First-principles data

- NiTiGe2(110) (space group Pmn2_1, orthorhombic), 9.8 Å film: DFT-PBEsol (remark: doubtful: it includes the strain energy of another functional's geometry) surface energy per unit area 0.91 J/m2